{"formula": "trigonal Sn₂GePb", "sg": "P3m1, #156", "case": "-1% uniaxial strain along [0001]", "xc": "rev-vdW-DF2", "density of states within about 0.2 eV of the Fermi energy [states/eV per atom]": 0.203, "average electron speed at the Fermi level [10⁵ m/s]": 3.788, "uniaxial stress (+ tensile, − compressive) [GPa]": -0.593}
{"formula": "tetragonal CdLi₂GeSe₄", "sg": "I4̄2m, #121", "xc": "SevenNet-l3i5+D3(BJ) (machine-learned potential)", "single-crystal elastic constant C44 [GPa]": 15.63, "polycrystalline Poisson's ratio ν (Hill average)": 0.361, "polycrystalline longitudinal sound velocity [km s⁻¹]": 3.511, "S-wave velocity of the polycrystalline material [km s⁻¹]": 1.635, "elastic-constant Debye temperature T_D [K]": 190.2}
{"formula": "Ta2W3", "sg": "Fmmm", "case": "-2% uniaxial strain along [100]", "xc": "PET-OMat-S (machine-learned potential)", "strain energy per atom [meV per atom]": 6.017, "uniaxial stress (+ tensile, − compressive) [GPa]": -5.742}
{"formula": "tetragonal tungsten disilicide", "xc": "PET-OMAD-S (machine-learned potential)", "softest optical mode frequency at q = 0 (negative if unstable) [cm-1]": 257.7}